Calculated properties

We ran DFT-HSE06 on interstitial H near the interface of GeO2 on Ge(001) (4.2 Å into the Ge from interface 1, bonded to 2 Ge at charge +1, bonded to 1 Ge at charge -1) (remark: one site in one model; this method missed its lab check) and found that its one third of the trace of the 73Ge hyperfine tensor A, atom with the most spin, charge state 0 is -99.1 MHz.
We ran r²SCAN ΔSCF on r²SCAN+rVV10 geometries on an Al atom (bonded to 4 Ta of the surface) of reacted AlCl3 (split into Al (on Ta) and 3 × Cl (on Ta)) on bare Ta(110) (coverage 0.81 per nm²) (remark: its lab check passed, but had no case like this; its calibration, in a metal, may not carry over; other products may be lower) and found that its Al 2p3/2 core-electron binding energy (CEBE) from E_F on a scale anchored to one measured line is 71.65 eV.
We ran PBE0-D3(BJ)//ωB97X-D3(BJ) on the reactant complex of the gas-phase reaction Hf(CH3O)3Cp + Si(NH2)4 → Hf(NHSi(NH2)3)(CH3O)2Cp + CH3OH (singlet; second reactant: a molecular model of an amino group; surface modeled: silicon nitride) (remark: not checked against measurements) and found that its H − H(separated reactants) at 298 K is -47.0 kJ/mol.
We ran HSE06+rVV10 on r²SCAN+rVV10 geometries on one Mn atom on free-standing monolayer h-BN with a four-atom hole (one N and its three neighbours) whose 6 rim atoms are replaced by O (remark: the same calculation in r2SCAN+rVV10 missed its lab check) and found that its binding energy at the global-minimum site with respect to the free atom, positive if bound is 0.26 eV and its ΔE at the most stable site, relative to an adatom on the defect-free sheet is -0.07 eV.
We ran RPBE//r²SCAN+rVV10 on the reaction O-H* + SiMe2(NMe2)2 → O-SiMe(NMe2)2* + CH4 (first ligand exchange) on α-cristobalite SiO₂(101) with single silanols (one OH per surface Si) at 4.9 per nm² (1.63 nm² surface cell) (remark: not checked against measurements) and found that its E_ads of the unreacted molecule (negative = bound) is 0.05 eV, its energy of the separated products relative to the separated reactants is -0.90 eV, its energy of reaction from isolated reactants to isolated products, at the best site identified is -1.22 eV, its reaction energy from separated reactants to adsorbed products, before desorption is -0.74 eV and its desorption energy of the gas-phase product is -0.15 eV.
We ran ωB97M-V/SMD//B3LYP-D4 on the first intermediate in the aqueous cleavage of the Si-O bond of Si(OH)2-O in the ring Si(OH)2O(Si(OH)2O) (a cluster model of strained SiO2) by HF with H3O⁺ (3 further explicit waters, etchant at 1 mol/L, its parts already together, associative path; at this point: adduct) and found that its bond order (Wiberg) of the Si–O linkage to the departing fragment is 0.48, its IAO atomic charge at the Si centre is 1.95 e, its charge of the departing O atom in the intrinsic atomic orbital basis is -0.86 e and its Si-F Wiberg bond order (new bond) is 0.54.
We ran r²SCAN-D4//ωB97X-D3(BJ) on the gas-phase dissociative electron attachment e⁻ + AlMe2(SiCl3) → AlMe(SiCl3) + CH3⁻ (remark: not checked against measurements) and found that its 0 K thermochemical limit for the reaction is 3.33 eV.
When thermal ALD of TiSi on Si-terminated TiSi(210) (axes b < c < a) from TiBr4, then Si2H6 (doses: 10 Pa for 2 s then 100 Pa for 10 s, with 5 s purges) is calculated with a mean-field microkinetic model on r²SCAN+rVV10//rev-vdW-DF2 (worse than guessing on published processes) (remark: this model missed its lab check; no growth of TiSi; that may be false, as this functional puts deposition too far uphill), the net growth per cycle (GPC) of Si at 400 °C is 0.00 atoms/nm² and the net growth per cycle (GPC) of Ti at 400 °C is 0.00 atoms/nm².
We ran a mean-field microkinetic model on optB88-vdW//rev-vdW-DF2 (worse than guessing on published processes) on three-step thermal Ir ALD on Ir(111) (Ir(Me-amd)(CO)₂ → O₃ → H₂) (doses: 10 Pa for 2 s then 100 Pa for 10 s then 100 Pa for 10 s, with 5 s purges, Me-amd: N,N'-dimethylacetamidinate) (remark: this model missed its lab check; the model has no sink for the precursor's carbon, so any that stays limits growth; no sign that the precursor is stable) and found that its upper bound of the ALD temperature window, 50–400 °C scan is 275 °C.
We ran DFT-r2SCAN on one additional O atom incorporated in an amorphous Ta₇₅Si₂₅ matrix (strongest binding site per cell, averaged across cells) (remark: a learned potential made the glass) and found that its distance from O to the nearest host atom is 2.10 Å and its coordination number of O is 5.3.
We ran transition-state theory on HSE06-D3(BJ)//r²SCAN+rVV10 on (tert-butyl)phosphine adsorbed on a-Si₂N₂O surface with 1.7 NH₂ nm⁻², 3.4 OH nm⁻² and 3.4 NH nm⁻² (1.18 nm² supercell) (remark: not checked against measurements; one patch of a glass that a learned potential made; the slab has a lower form) and found that its Arrhenius activation energy of molecular desorption at 250 °C is 0.52 eV, its log10(k_des/s⁻¹) for molecular desorption at 150 °C is 9.9, its log10(k_des/s⁻¹) for molecular desorption at 250 °C is 11.1, its log10(k_des/s⁻¹) for molecular desorption at 350 °C is 11.9 and its log10(k_des/s⁻¹) for molecular desorption at 450 °C is 12.4.
When a vanadium interstitial defect in diamond cubic Si (1 × 10^20 defects per cm^3, each with charge +2 and 3 unpaired electrons, no phonon scattering by free carriers) is calculated with PBEsol (partly with r²SCAN force constants) + T-matrix and Boltzmann transport (remark: the same calculation in r2SCAN missed its lab check on dopants that give free carriers; leaves out scattering by the defect's spin or reorientation), the κ_lat at 300 K with boundary scattering (L = 20 nm) is 11.9 W m-1 K-1, the κ_lat at 300 K with boundary scattering (L = 100 nm) is 23.5 W m-1 K-1 and the κ_lat at 300 K with boundary scattering (L = 1000 nm) is 42.4 W m-1 K-1.